First-principles data

r2SCAN+rVV10 predicts that tetragonal LiInO₂ (+3% biaxial strain in the (001) plane) (remark: doubtful) has a hole effective mass (harmonic mean over directions) of 1.358 m_0. PBEsol predicts that Na5InS4 (space group P21/m) (+1.5% biaxial strain in the (010) plane) has a maximum first-shell bond length around indium of 2.493 Å and a strain along the (010) plane normal of -1.285 %. PBEsol predicts that monoclinic GaAlO3 (space group C2/m) (+0.75% biaxial strain in the (001) plane) has a cell parameter a of 12.21 Å, a b of 3.022 Å, a c-axis lattice parameter of 5.696 Å, a ρ of 4.705 g/cm^3, a mean distance to the closest neighbouring atom of 1.812 Å and a minimum first-shell distance around Ga of 1.941 Å. PBE gives PtPdSi (space group F4̄3m) (on the lattice of PtCoSi) a density of states within about 0.2 eV of the Fermi energy of 0.399 states/eV per atom and an average vF of 6.826 10⁵ m/s. PET-OMat-S (machine-learned potential) predicts that Cr4MoCAs4 (space group P3m1) has a Voigt–Reuss–Hill shear modulus of 96.97 GPa, a polycrystalline Young's modulus (Hill) of 243.2 GPa, a single-crystal elastic constant C11 of 247.8 GPa, a single-crystal elastic constant C12 of 79.92 GPa, a single-crystal elastic constant C13 of 140.9 GPa and a single-crystal elastic constant C33 of 296.5 GPa. PBE gives simple cubic Bi (space group Pm-3m) a density of states within about 0.2 eV of the Fermi energy of 0.592 states/eV per atom and an average vF of 15.88 10⁵ m/s. PBEsol predicts that Hg₃AsSe₄I (space group P6₃mc) (at 4.5 GPa) has a hole effective mass (harmonic mean over directions) of 0.734 m_0. PBE gives hexagonal Ag2O (space group P-3m1) an elastic Debye temperature θD of 218.3 K. In the lab, Ag2O (Pn-3m) shows a Debye temperature of 90 K.